Computed values

| compound | space group | system | functional | remark | result |
|---|---|---|---|---|---|
| Al2WO6 | P-31m | under an applied pressure of 10 GPa | HSE06+BSE | - | electron–hole binding energy of the lowest direct excitonic state 0.989 eV; excitation energy of the lowest-lying bright excitonic state 3.610 eV; n(589 nm) with excitonic effects 2.306 |
| NbMo4Si | Amm2 | - | GGA-PBEsol | without LO-TO splitting | top zone-centre optical mode 308 cm^-1 |
| SnGe5Pb2 | R3m | - | HSE | - | electronic DOS in a window of about ±0.2 eV centered on the Fermi energy 0.235 states/eV per atom |
| GaAl2N3 | I4/mmm | at 20 GPa | r²SCAN | doubtful | lattice thermal conductivity parallel to c (300 K) 40.94 W/(m K) |